Computed values

When holes in monoclinic Cd2Zn2Te3Se (space group C2) is calculated with r²SCAN + SOC, the 900 K Seebeck coefficient when doped to 1e+18 carriers per cubic centimeter is 627 uV/K, the 900 K Seebeck coefficient when doped to 1e+19 carriers per cubic centimeter is 431 uV/K, the 900 K Seebeck coefficient when doped to 1e+20 carriers per cubic centimeter is 242 uV/K and the 900 K Seebeck coefficient when doped to 1e+21 carriers per cubic centimeter is 97 uV/K.